Simulation summary

Within r²SCAN, the magnesium aluminum oxide MgAl2O4 [Fd-3m] (spinel structure, shear on (111) along [11-2], other stresses relaxed) is found to have a true shear stress (at 1.4% shear strain) of 1.07 GPa, a true shear stress (at 3.5% shear strain) of 2.55 GPa, a true shear stress (at 7% shear strain) of 4.73 GPa, a true shear stress (at 10.5% shear strain) of 6.50 GPa, a true shear stress (at 14% shear strain) of 7.84 GPa and a true shear stress (at 17.5% shear strain) of 8.87 GPa.